When the (100) surface of Co2Pd6Ni (Fmmm) (7.6 Å film) is calculated with MACE-MPA-0 (machine-learned potential), the γ_surf is 1.7 J m⁻². When a neutral Ir-on-Mn antisite in MnIr3 intermetallic (I4/mmm, #139) (Ir-rich limit, 32-atom supercell) is calculated with BEEF-vdW (remark: doubtful: it includes the strain energy of another functional's geometry), the defect formation enthalpy ΔHf is 0.2 eV. We ran Stillinger-Weber (force field) on ordered Cd0.8Zn0.2Se (I-4, #82) and found that its elastic constant C44 is 35.75 GPa, its highest zone-center phonon frequency of the computed cell is 299.9 cm⁻¹, its Poisson's ratio (Voigt–Reuss–Hill average) is 0.266, its vL (polycrystal) is 4.157 km s⁻¹, its S-wave velocity of the polycrystalline material is 2.347 km s⁻¹ and its Debye temperature (elastic) is 260.3 K. When a Ta-for-Ti substitution in SnB2TiO6 (R-3, #148) (site fraction 1/4) is calculated with LAK, the total spin moment per cell is 1 μB and the largest atomic spin magnetic moment is 0.584 μB. When the neutral Ca vacancy in CaScCuS2Te (Cmcm, #63) (36-atom cell, chemical potentials of the pure elements) is calculated with GAM (remark: doubtful: it includes the strain energy of another functional's geometry), the defect formation enthalpy ΔHf is 2.5 eV. When ordered CuIn0.25Ga0.25Al0.5S2 (Amm2, #38) is calculated with PBEsol+D3(BJ), the CBM effective mass is 0.16 mₑ. When the neutral Hf vacancy (site 1 of 4) in ordered HfS0.25Se0.75Te (Pm, #6) (24-atom cell, chemical potentials of the pure elements) is calculated with DFT (LDA) (remark: doubtful: it includes the strain energy of another functional's geometry), the defect formation enthalpy ΔHf is 4.7 eV. When CsRbScAgF6 (R3) is calculated with BEEF-vdW (remark: doubtful), the CBM effective mass is 0.66 mₑ. We ran DFT-PBEsol on C14 HfFe2 (10-10) (P63/mmc, #194) (film 8.4 angstroms in thickness) and found that its DOS near EF (about ±0.2 eV) is 1.044 states/eV per atom, its spin polarization ratio near the Fermi energy is -9.32 % and its largest atomic spin magnetic moment is 2.106 μB. We ran HSE12s on the (10-10) surface of Pd5Sn intermetallic (R32, #155) (film 4.2 angstroms in thickness) and found that its calculated VBM–CBM gap is 0.0 eV. We ran DFT-PBEsol on the neutral F vacancy in PdNF (P-1, #2) (36-atom cell, chemical potentials of the pure elements) and found that its defect formation enthalpy ΔHf is 2.9 eV. We ran TPSS on TaNbCN (P3m1, #156) and found that its DOS near EF (about ±0.4 eV) is 0.509 states/eV per atom. When the (101) surface of Rh5Ni4 intermetallic (I4/mmm, #139) (film 13.2 angstroms in thickness) is calculated with HISS, the work function is 4.5 eV. We ran DFT (LDA) on the (100) surface of Sc2AlSi2 (P4/mbm) (19.6 Å film) and found that its work function is 3.7 eV. When francium gold bromide (Fr5AuBr4) (I4/mmm, #139) is calculated with DFT-HSE06, the V/N is 53 Å3/atom. We ran DFT (LDA) on the (010) surface of bismuth indium selenide (BiIn3Se6) (P21/m, #11) (film 8.3 angstroms in thickness) and found that its calculated smallest valence-to-conduction band gap at the same k-point is 1.408 eV.